Calculated properties

## a-InGaZnO4 (cooling rate 3 K/ps), O atom (neighbours Ga at 1.88 Å (which has 4 O), Zn at 1.93 Å (4 O), Zn at 2.08 Å (4 O), Zn at 2.11 Å (4 O); 2.5 Å from the defect) at an O vacancy (charge +2; the missing O was bonded to 1 In, 1 Ga and 2 Zn; nearest metals Zn at 2.1 Å, In at 2.2 Å, Zn at 2.3 Å, Ga at 2.6 Å and Ga at 3.6 Å), broadening of 1 eV, energy axis shifted so the ZnO peak matches experiment
r2SCAN with half a core hole results
remark: not checked against measurements; a learned potential made the glass; includes a lasting rearrangement of the glass
oxygen K-edge photoabsorption cross section at peak 1 of 3: 1.10 Mb
maximum cross-section σ_max of O K-edge absorption peak 2 of 3: 1.11 Mb
O K-edge XANES peak cross-section (peak 3 of 3): 0.75 Mb

## amorphous ternary oxide containing gallium and zinc in a mole ratio of 5 to 1, O atom (neighbours Ga at 1.87 Å (which has 4 O), Ga at 1.95 Å (5 O), Ga at 2.02 Å (5 O)), non-defective cell, melt-quench realization 8, spectrum broadened by 1 eV, photon energies calibrated using the experimental ZnO peak
r2SCAN with a full core hole results
remark: not checked against measurements; a learned potential made the glass
oxygen K-edge photoabsorption cross section at peak 1 of 4: 1.48 Mb
maximum cross-section σ_max of O K-edge absorption peak 2 of 4: 0.70 Mb
O K-edge XANES peak cross-section (peak 3 of 4): 0.57 Mb
O K-edge absorption cross section at the 4th of 4 peaks: 0.48 Mb

## a-InGaZnO (In:Ga:Zn = 1:4:1), O atom (neighbours Ga at 1.85 Å (which has 4 O), Ga at 1.87 Å (4 O), Ga at 1.91 Å (5 O); 2.41 Å from the defect) at an O vacancy (charge +2; the missing O was bonded to 1 In and 3 Ga; nearest metals Ga at 2.1 Å, Ga at 2.2 Å, Ga at 2.3 Å, In at 2.5 Å and Ga at 3.1 Å), broadening of 1 eV, energy axis shifted so the ZnO peak matches experiment
LAK with a full core hole on r2SCAN geometries results
remark: not checked against measurements; a learned potential made the glass; includes a lasting rearrangement of the glass
oxygen K-edge photoabsorption cross section at peak 1 of 2: 1.12 Mb
maximum cross-section σ_max of O K-edge absorption peak 2 of 2: 0.94 Mb

## amorphous ternary oxide containing indium and zinc in a mole ratio of 2 to 1, O atom (neighbours Zn at 2.09 Å (which has 5 O), In at 2.13 Å (5 O), In at 2.18 Å (6 O), In at 2.19 Å (6 O)), defect-free, quenched sample 3, rearranged to a lower-energy structure, broadened by 1 eV, energy axis aligned to the experimental ZnO peak
r2SCAN with a full core hole results
remark: not checked against measurements; a learned potential made the glass
oxygen K-edge photoabsorption cross section at peak 1 of 3: 0.87 Mb
maximum cross-section σ_max of O K-edge absorption peak 2 of 3: 0.86 Mb
O K-edge XANES peak cross-section (peak 3 of 3): 0.72 Mb